Computed values

Task: estimate the r²SCAN result for Li2CaGeSe4 (I-42m).
Answer: minimum Ge–Se interatomic distance 2.35 Å, minimum Li–Se interatomic distance 2.55 Å and minimum Ca–Se interatomic distance 3.21 Å

Task: estimate the r²SCAN+rVV10 result for Tl2BaNb2O7 (C2/m).
Answer: electron effective mass along a 0.43 m_e and electron effective mass along b 0.56 m_e

Task: estimate the r²SCAN result for AgGa3Al4 (Imm2).
Answer: Bader partial charge averaged over Ag sites -0.95 e, Bader partial charge averaged over Ga sites -0.58 e and Bader partial charge averaged over Al sites 0.68 e

Task: estimate the r²SCAN result for BaPd2GeSb (P4/nmm).
Answer: plasma energy 4.58 eV, rms Fermi velocity ⟨v_F²⟩^(1/2) 5.90 ×10⁵ m/s, figure of merit ρ0λ 14.6 ×10⁻¹⁶ Ω m², minimum plasma frequency 3.26 eV, max. plasma freq. 5.12 eV and figure of merit ρλ along the optimal transport axis 11.7 ×10⁻¹⁶ Ω m²

Q: What does r²SCAN give for LiLaS2 (P21/c)?
A: The DOS effective mass md* of the conduction band is 0.90 m_e, the CB effective density of states at 300 K is 2.1e+19 cm^-3, the energy of the next conduction band above the lowest one is 0.33 eV, the hole eff. mass is 0.79 m_e, the density of states effective mass of holes is 1.0 m_e and the NV (300 K) is 2.6e+19 cm^-3.

Task: estimate the r²SCAN result for Ca2Pd4SnGe3 (P-4m2).
Answer: C11 131 GPa, C12 59.0 GPa, C13 90.7 GPa, C33 144 GPa, C44 32.1 GPa and C66 25.4 GPa

Q: What does r²SCAN give for V5Ru6Ge (P2/m)?
A: The 3d-projected electron count per V site in the occupied bands is 3.8, the centre of gravity of the occupied V 3d states with respect to the Fermi energy is -2.63 eV, the 4d-projected electron count per Ru site in the occupied bands is 7.4, the centre of gravity of the occupied Ru 4d states with respect to the Fermi energy is -3.28 eV, the 4s-projected electron count per Ge site in the occupied bands is 1.3 and the centre of gravity of the occupied Ge 4s states with respect to the Fermi energy is -10.29 eV.

Task: estimate the r²SCAN result for BaNiN (Pnma).
Answer: Bader partial charge averaged over Ba sites 1.32 e, Bader partial charge averaged over Ni sites 0.13 e and Bader partial charge averaged over N sites -1.45 e

Task: estimate the r²SCAN result for CaLa3Ni (C2/m).
Answer: atomic volume 34.2 Å³/atom

Q: What does r²SCAN give for Ba3Ru2O9 (R-3c)?
A: The magnetic moment is 0.29 μ_B/atom.

Task: estimate the r²SCAN+rVV10 result for C8H7N5O2 (P-1).
Answer: ∂Eg/∂p -133 meV/GPa, calculated dE_g/d ln V 1.51 eV, calculated direct-gap volume deformation potential aV 1.35 eV and bulk modulus 11.3 GPa

Q: What does r²SCAN+U give for CoIn2TeO8 (Cmmm)?
A: The DOS at the Fermi level (SOC included) is 0.20 per eV per atom.

Q: What does r²SCAN give for Ba4InBi (C2/c)?
A: The Bader partial charge averaged over Ba sites is 0.97 e, the Bader partial charge averaged over In sites is -1.91 e and the Bader partial charge averaged over Bi sites is -1.98 e.

Q: What does r²SCAN give for VCo15Ni4 (P4/mmm)?
A: The DOS(EF) is 0.85 per eV per atom.

Q: What does r²SCAN give for Ca2Hf3S8 (C2/m)?
A: The mh* normal to the bc plane is 0.72 m_e, the c-axis hole effective mass is 1.3 m_e and the mh* along b is 3.3 m_e.

Q: What does r²SCAN give for HfZrNi4Al2 (P-6m2)?
A: The plasma energy is 4.38 eV, the rms Fermi velocity ⟨v_F²⟩^(1/2) is 3.91 ×10⁵ m/s, the figure of merit ρ0λ is 10.8 ×10⁻¹⁶ Ω m², the minimum plasma frequency is 3.74 eV, the max. plasma freq. is 4.66 eV and the figure of merit ρλ along the optimal transport axis is 9.52 ×10⁻¹⁶ Ω m².